MgZn3Sn2Ge2N8 (P1) | DFT-PBE | mean electron mass: 0.12 electron masses
Br3Cl3CsPtRb (R3m) | PET-OMAD-S (machine-learned potential) | bulk modulus: 10 GPa
alpha-quartz silica (P3221), (0001)-oriented surface, 5.5 Å thick film | HSE06@PBE | ionization potential: 9.6 eV [lab value: SiO2 (amorphous): ionisation energy 9.4 eV]
BaIn2O5Sr (Cm) | DFT-PBE | density: 5.806 g/cm³ | mean distance to the nearest neighbour: 2.214 Å | lattice constant a: 8.626 Å | lattice constant b: 16.44 Å | lattice constant c: 5.997 Å | β of the conventional cell: 134.0 °
AlAs6In5 (Pmm2) | DFT-r2SCAN | volume: 27 Å³ per atom
cuprite cuprous oxide, nitrogen atom occupying an oxygen lattice site, 1 of 8 replaced | DFT-PBE (remark: doubtful) | substitution energy: 2.5 eV
Sn2SeTe (C2/m), (100) surface, 21.3 Å film | DFT-PBEsol | work function: 4.0 eV
InGa2As3 (Imm2), Si substituting for As (next to 3 Ga and 1 In), 1 in 15 | DFT-PBEsol | lattice constant a: 4.093 Å | lattice constant b: 12.32 Å | lattice constant c: 5.838 Å | mean distance from the doped site to its 4 nearest neighbours: 2.444 Å | change in volume per atom: -0.276 %
AlAs2B (P-4m2) | DFT-PBE | volume: 19 Å³ per atom
rhombohedral germanium telluride, (11-20)-oriented surface, 10.4 Å thick film | DFT-PBEsol | surface energy: 0.4 J/m²
SrSO3 (P21/m), (010) surface, 10.5 Å film | HSE06@PBE | electron affinity: 1.4 eV
LuTaO4 (P2/c), (001) surface, 7.9 Å film | PBE+rVV10L | calculated smallest direct gap: 3.145 eV
C15 Fe2Hf, manganese atom occupying an iron lattice site, 1 of 16 replaced | SevenNet-l3i5 (machine-learned potential) | substitution energy: 0.2 eV
ordered Sn0.125Ge0.625Si0.25 (P3m1), neutral silicon-on-germanium antisite (site 5 of 5), supercell size: 32 atoms, reference: pure elements | LAK (remark: doubtful: it includes the strain energy of another functional's geometry) | defect formation energy: 0.1 eV
orthorhombic manganese phosphide, (001)-oriented surface, 11.7 Å thick film | DFT (LDA) | net moment: 0.8 μB per atom
As3Ca2CsRb4 (I4/mmm) | AM05 | volume: 37 Å³ per atom